{"compound": "β-SeO2(110) surface", "space_group": "Pmc21", "system": "top layer O, then SeO", "method": "r2SCAN+rVV10", "surface relaxation Δz of the outer O atoms (relative to the slab center, outward positive) [angstrom]": 0.40}
{"compound": "Al2CuIr(110) surface", "space_group": "Cmme", "system": "top layer Al2CuIr, then Al2CuIr", "method": "DFT-r2SCAN", "surface relaxation Δz of the outer Ir atoms (relative to the slab center, outward positive) [angstrom]": -0.15, "surface relaxation Δz of the outer Cu atoms (relative to the slab center, outward positive) [angstrom]": -0.03}
{"compound": "NiP(100) surface", "space_group": "Cmc21", "system": "top layer P, then Ni", "method": "DFT-r2SCAN", "surface relaxation Δz of the outer P atoms (relative to the slab center, outward positive) [angstrom]": 0.07}
{"compound": "ZrBaO3(001) surface", "space_group": "Imma", "system": "top layer a half layer of O, then BaZrO", "method": "DFT-r2SCAN", "surface relaxation Δz of the outer O atoms (relative to the slab center, outward positive) [angstrom]": -0.42}
{"compound": "Pr3AsS5Cl2(010) surface", "space_group": "Cc", "system": "top layer a half layer of S, then 2 Cl, As, 3 Pr, a half layer of S and 3 S", "method": "DFT-r2SCAN", "surface relaxation Δz of the outer S atoms (relative to the slab center, outward positive) [angstrom]": 0.20}
{"compound": "Ta2MnSe6(40-1) surface", "space_group": "C2/m", "system": "top layer Se, then Ta", "method": "r2SCAN+rVV10", "surface relaxation Δz of the outer Se atoms (relative to the slab center, outward positive) [angstrom]": 0.28}
{"compound": "HoRh2Si2", "space_group": "I4/mmm", "system": "(001) surface, ending in half a plane of Ho over Si", "method": "DFT-r2SCAN", "surface relaxation Δz of the outer Ho atoms (relative to the slab center, outward positive) [angstrom]": -0.40}
{"compound": "A15 InNb3(110) surface", "system": "top layer a half layer of In, then Nb", "method": "DFT-r2SCAN", "surface relaxation Δz of the outer In atoms (relative to the slab center, outward positive) [angstrom]": 0.01}
{"compound": "MgLaCa(100) surface", "space_group": "P4/nmm", "system": "top layer MgLaCa, then MgLaCa", "method": "DFT-r2SCAN", "surface relaxation Δz of the outer Ca atoms (relative to the slab center, outward positive) [angstrom]": -0.04, "surface relaxation Δz of the outer La atoms (relative to the slab center, outward positive) [angstrom]": -0.13, "surface relaxation Δz of the outer Mg atoms (relative to the slab center, outward positive) [angstrom]": 0.08}
{"compound": "AlBiS3(10-2) surface", "space_group": "P21/c", "system": "top layer S, then Bi", "method": "r2SCAN+rVV10", "surface relaxation Δz of the outer S atoms (relative to the slab center, outward positive) [angstrom]": 0.06}
{"compound": "CaIn5O8", "space_group": "F-43m", "system": "(110) surface, ending in half a plane of O over half a plane of In, half a plane of O and CaIn3O4", "method": "DFT-r2SCAN", "surface relaxation Δz of the outer O atoms (relative to the slab center, outward positive) [angstrom]": -0.75}
{"compound": "LaRhS3", "space_group": "Pnma", "system": "(101) surface, ending in S over La", "method": "DFT-r2SCAN", "surface relaxation Δz of the outer S atoms (relative to the slab center, outward positive) [angstrom]": -0.07}
{"compound": "YbMo6S8", "space_group": "R-3", "system": "(01-12) surface, ending in S over half a plane of S and Mo", "method": "DFT-r2SCAN", "surface relaxation Δz of the outer S atoms (relative to the slab center, outward positive) [angstrom]": 0.14}
{"compound": "PbPdYb(10-10) surface", "space_group": "P-62m", "system": "top layer a half layer of PbPdYb, then Pb", "method": "DFT-r2SCAN", "surface relaxation Δz of the outer Pd atoms (relative to the slab center, outward positive) [angstrom]": -0.30, "surface relaxation Δz of the outer Pb atoms (relative to the slab center, outward positive) [angstrom]": 0.15, "surface relaxation Δz of the outer Yb atoms (relative to the slab center, outward positive) [angstrom]": -0.36}
{"compound": "PdSr2(100) surface", "space_group": "Pnma", "system": "top layer Sr, then Sr and Pd", "method": "DFT-r2SCAN", "surface relaxation Δz of the outer Sr atoms (relative to the slab center, outward positive) [angstrom]": 0.05}
{"compound": "GaPd2Ca2(11-1) surface", "space_group": "C2/c", "system": "top layer Ga, then Ca", "method": "DFT-r2SCAN", "surface relaxation Δz of the outer Ga atoms (relative to the slab center, outward positive) [angstrom]": -0.19}
{"compound": "SnNaS2(21-34) surface", "space_group": "R-3m", "system": "top layer SnNaS2, then SnNaS2", "method": "DFT-r2SCAN", "surface relaxation Δz of the outer S atoms (relative to the slab center, outward positive) [angstrom]": -0.17, "surface relaxation Δz of the outer Na atoms (relative to the slab center, outward positive) [angstrom]": -0.10, "surface relaxation Δz of the outer Sn atoms (relative to the slab center, outward positive) [angstrom]": -0.06}
{"compound": "SnPdIrMg(110) surface", "space_group": "F-43m", "system": "top layer SnPdIrMg, then SnPdIrMg", "method": "DFT-r2SCAN", "surface relaxation Δz of the outer Mg atoms (relative to the slab center, outward positive) [angstrom]": 0.11, "surface relaxation Δz of the outer Ir atoms (relative to the slab center, outward positive) [angstrom]": -0.22, "surface relaxation Δz of the outer Pd atoms (relative to the slab center, outward positive) [angstrom]": -0.17, "surface relaxation Δz of the outer Sn atoms (relative to the slab center, outward positive) [angstrom]": 0.12}
{"compound": "Cs2ZnN12(100) surface", "space_group": "Pca21", "system": "top layer Cs, then 3 N", "method": "DFT-r2SCAN", "surface relaxation Δz of the outer Cs atoms (relative to the slab center, outward positive) [angstrom]": -0.24}
{"compound": "AlRu2Sc(111) surface", "space_group": "P4/mmm", "system": "top layer AlRu2Sc, then AlRu2Sc", "method": "DFT-r2SCAN", "surface relaxation Δz of the outer Ru atoms (relative to the slab center, outward positive) [angstrom]": -0.12, "surface relaxation Δz of the outer Sc atoms (relative to the slab center, outward positive) [angstrom]": 0.15, "surface relaxation Δz of the outer Al atoms (relative to the slab center, outward positive) [angstrom]": 0.00}
{"compound": "Mo3KCsO10(010) surface", "space_group": "P-1", "system": "top layer K, then O", "method": "DFT-r2SCAN", "surface relaxation Δz of the outer K atoms (relative to the slab center, outward positive) [angstrom]": -0.44}
{"compound": "BaSO4", "space_group": "Pnma", "system": "(001) surface, ending in O over O and Ba", "method": "DFT-r2SCAN", "surface relaxation Δz of the outer O atoms (relative to the slab center, outward positive) [angstrom]": -0.04}
{"compound": "MgSrSi2(410) surface", "space_group": "Pnma", "system": "top layer Si, then Si and 2 Si", "method": "DFT-r2SCAN", "surface relaxation Δz of the outer Si atoms (relative to the slab center, outward positive) [angstrom]": -0.08}
{"compound": "FeB-type PtNd(001) surface", "system": "top layer PtNd, then PtNd", "method": "DFT-r2SCAN", "surface relaxation Δz of the outer Pt atoms (relative to the slab center, outward positive) [angstrom]": -0.21, "surface relaxation Δz of the outer Nd atoms (relative to the slab center, outward positive) [angstrom]": -0.10}